Simulation summary

| compound | space group | theory | remark | result | experiment |
|---|---|---|---|---|---|
| WAgCu | I4mm, tetragonal | SevenNet-l3i5 (machine-learned potential) | - | shear modulus (Hill average) 40.52 GPa; Young's modulus (Hill average) 112.6 GPa; elastic constant C11 291.2 GPa; elastic constant C12 139.0 GPa; elastic constant C13 138.4 GPa; elastic constant C33 175.1 GPa | - |
| Mo2Rh12SnGe | I4/mmm, tetragonal | PET-MAD-S 1.6 (machine-learned potential) | - | shear modulus (Hill average) 109.8 GPa; Young's modulus (Hill average) 283.5 GPa; highest zone-centre vibration of the computed cell 252.9 cm⁻¹; energy of mixing from MoRh6Sn and MoRh6Ge in the P4/mmm structure 5.301 meV/atom; Poisson's ratio (Hill average) 0.291; longitudinal speed of sound in a polycrystal 5.611 km/s | - |
| InAl3P4 | Pmm2, orthorhombic | PET-OMat-S (machine-learned potential) | - | shear modulus (Hill average) 42.58 GPa; Young's modulus (Hill average) 107.6 GPa; Poisson's ratio (Hill average) 0.264; Vickers hardness (empirical estimate) 6.429 GPa; longitudinal speed of sound in a polycrystal 6.649 km/s; transverse speed of sound in a polycrystal 3.766 km/s | - |
| Ta5WAs6 | Amm2 | PET-OMAD-S (machine-learned potential) | - | shear modulus (Hill average) 73.12 GPa; Young's modulus (Hill average) 192.8 GPa; highest zone-centre vibration of the computed cell 261.5 cm⁻¹; energy of mixing from WAs and TaAs in the Cmcm structure -7.558 meV/atom; Poisson's ratio (Hill average) 0.319; longitudinal speed of sound in a polycrystal 4.619 km/s | - |
| Ba2Se3S | P1, triclinic | PET-OMat-S+D3(BJ) (machine-learned potential) | - | shear modulus (Hill average) 11.23 GPa; Young's modulus (Hill average) 30.20 GPa; Poisson's ratio (Hill average) 0.345 | - |
| CsClF | I4/mmm, tetragonal | PET-MAD-S 1.6+D3(BJ) (machine-learned potential) | - | shear modulus (Hill average) 9.55 GPa; Young's modulus (Hill average) 25.09 GPa; elastic constant C11 30.06 GPa; elastic constant C12 19.47 GPa; elastic constant C13 12.10 GPa; elastic constant C33 57.79 GPa | - |
| SrCaTa2N2O4 | Pm, monoclinic | r2SCAN | - | shear modulus (Hill average) 89.72 GPa; Young's modulus (Hill average) 226.8 GPa; Poisson's ratio (Hill average) 0.264; longitudinal speed of sound in a polycrystal 6.136 km/s; transverse speed of sound in a polycrystal 3.477 km/s; elastic Debye temperature 489.4 K | - |
| SrAu2P | I-4m2, tetragonal | SevenNet-0 (machine-learned potential) | - | shear modulus (Hill average) 10.41 GPa; Young's modulus (Hill average) 29.69 GPa; elastic constant C11 91.35 GPa; elastic constant C12 58.60 GPa; elastic constant C13 53.95 GPa; elastic constant C33 82.43 GPa | - |
| CsMnBr3 | P63/mmc | r2SCAN | not the ground state | shear modulus (Hill average) 6.13 GPa; Young's modulus (Hill average) 16.18 GPa; elastic constant C11 27.14 GPa; elastic constant C12 9.21 GPa; elastic constant C13 5.37 GPa; elastic constant C33 41.85 GPa | C33 = 39.3 GPa (single crystal, 298 K, ultrasonic phase comparison) |
| Ba3CaTeSe3 | Amm2, orthorhombic | PET-MAD-S 1.6 (machine-learned potential) | - | shear modulus (Hill average) 23.68 GPa; Young's modulus (Hill average) 59.17 GPa; highest zone-centre vibration of the computed cell 183.7 cm⁻¹; energy of mixing from Ba3CaSe4 and Ba3CaTe4 in the Cmmm structure 5.209 meV/atom; Poisson's ratio (Hill average) 0.249; longitudinal speed of sound in a polycrystal 3.853 km/s | - |
| Fe3Co5Pd2 | P3m1 | EAM (force field) | - | shear modulus (Hill average) 49.06 GPa; Young's modulus (Hill average) 133.5 GPa; elastic constant C11 229.2 GPa; elastic constant C12 150.0 GPa; elastic constant C13 102.1 GPa; elastic constant C33 268.8 GPa | - |
| Ba4Sc2TaSnO12 | I4/mmm, tetragonal | SevenNet-l3i5 (machine-learned potential) | - | shear modulus (Hill average) 74.06 GPa; Young's modulus (Hill average) 187.0 GPa; highest zone-centre vibration of the computed cell 720.8 cm⁻¹; energy of mixing from Ba2ScSnO6 and Ba2ScTaO6 in the P4/mmm structure -24.54 meV/atom; Poisson's ratio (Hill average) 0.263; longitudinal speed of sound in a polycrystal 5.987 km/s | - |
| H4Hg2N2BrCl | Pmm2, orthorhombic | MACE-MPA-0+D3(BJ) (machine-learned potential) | - | shear modulus (Hill average) 7.83 GPa; Young's modulus (Hill average) 21.65 GPa; highest zone-centre vibration of the computed cell 3262 cm⁻¹; energy of mixing from H2HgNCl and H2HgNBr in the Pmma structure 3.439 meV/atom; Poisson's ratio (Hill average) 0.383; longitudinal speed of sound in a polycrystal 2.722 km/s | - |
| LaBiO2Te | P21/m, monoclinic | SevenNet-0 (machine-learned potential) | - | shear modulus (Hill average) 22.58 GPa; Young's modulus (Hill average) 60.03 GPa; highest zone-centre vibration of the computed cell 388.2 cm⁻¹; Poisson's ratio (Hill average) 0.329; longitudinal speed of sound in a polycrystal 3.500 km/s; transverse speed of sound in a polycrystal 1.765 km/s | - |
| SrMg2Rh2 | I4/mmm | SevenNet-0 (machine-learned potential) | - | shear modulus (Hill average) 18.92 GPa; Young's modulus (Hill average) 52.71 GPa; elastic constant C11 113.2 GPa; elastic constant C12 54.40 GPa; elastic constant C13 75.59 GPa; elastic constant C33 99.16 GPa | - |
| LaAlPb2 | P-3m1 | SevenNet-0 (machine-learned potential) | - | shear modulus (Hill average) 7.51 GPa; Young's modulus (Hill average) 21.23 GPa; elastic constant C11 56.17 GPa; elastic constant C12 39.22 GPa; elastic constant C13 32.51 GPa; elastic constant C33 51.01 GPa | - |